DFT results

r2SCAN predicts that InMnZnS4 (space group Imma) (600 K) (remark: metallic, and in good metals electrons carry most of the heat; the lattice part leaves out scattering by electrons, so may be too high) has a κ_L along a of 2.5 W/m-K, a κ_L,b of 2.4 W/m-K and a lattice thermal conductivity along the c axis of 2.3 W/m-K. r2SCAN gives Hf (space group P63/mmc) a T_c assuming an effective Coulomb repulsion μ* of 0.10 of 5.7 K and a T_c assuming an effective Coulomb repulsion μ* of 0.16 of 3.4 K.